Computed values

Formula  Symmetry  Functional  Remark  Mixing enthalpy with respect to I222 CsHg2GaSe4 and I222 CsCd2GaSe4 [meV atom⁻¹]
CdCsGaHgSe4  C2  r2SCANh  doubtful: it includes the strain energy of another functional's geometry  10.45